| Crystal | Space group | Method | E_form [eV per atom] |
|---|---|---|---|
| Be4Te3Se | I-42m | r²SCAN+rVV10 | -0.6 |
| fluorite-type PtGa2 | - | DFT (r2SCAN) | -0.6 |
| Sm3Au3Bi4 | I-43d | HSE06+D3 | -0.9 |
| PdSe | P42/m | DFT (r2SCAN) | -0.4 |
| LaTiO2N | I212121 | DFT (r2SCAN) | -3.0 |
| Pd5GaAl2 | Cmmm | DFT (r2SCAN) | -0.8 |
| Mn2FeGe3 | P3 | DFT (r2SCAN) | 0.0 |
| Ca4FeNi2C5 | C2/m | r²SCAN+rVV10 | -0.2 |